| formula | space group | system | method | γ_surf [J/m^2] |
|---|---|---|---|---|
| intermetallic Hf3Co2In3 | P-62m, #189 | (11-20) facet | DFT (r2SCAN) | 1.7 |